Calculated properties

orthorhombic Hf₃ZrRh₄Cu₄Zn₄ (I222)
functional: SG4
remark: doubtful: it includes the strain energy of another functional's geometry
excess enthalpy over a mechanical mixture of I4̄m2 HfRhCuZn and I4̄m2 ZrRhCuZn: 0.075 meV atom⁻¹